First-principles data

Be1 H1 I1 (Pna21) was studied in r2SCAN+rVV10, where its total magnetic moment per atom equals 0.0 μB/atom.

Within r2SCAN+rVV10, Br6 K2 Se1 (P4/mnc) is found to have a total magnetic moment per atom of 0.0 μB/atom.

Within r²SCAN, I1 La1 Li2 Se2 (P-3m1) is found to have a total magnetic moment per atom of 0.0 μB/atom.

wolframite-type ScTaO4 (P2/c) was studied in r2SCAN+rVV10, where its total magnetic moment per atom equals 0.0 μB/atom.

Within r2SCAN+rVV10, Tl4InBrCl4 (R-3m) is found to have a total magnetic moment per atom of 0.0 μB/atom.

Within vdW-DF-cx, Ag1 Au1 Br2 Cl2 (C2/c) is found to have a total magnetic moment per atom of 0.0 μB/atom.

Within vdW-DF3-opt2, 3R-MoTe2 (R3m) is found to have a total magnetic moment per atom of 0.0 μB/atom.

Within r²SCAN, La1 P5 (P21/m) is found to have a total magnetic moment per atom of 0.0 μB/atom.

Be1 S1 Si1 (Pnma) was studied in r²SCAN, where its total magnetic moment per atom equals 0.0 μB/atom.

Within r²SCAN, Fe1 N4 (P-1) is found to have a total magnetic moment per atom of 0.0 μB/atom.

Within r²SCAN, NaPbP (P63/mmc) is found to have a total magnetic moment per atom of 0.0 μB/atom.

Within r2SCAN+D4, GaAsH2Cl2 (Imm2) is found to have a total magnetic moment per atom of 0.0 μB/atom.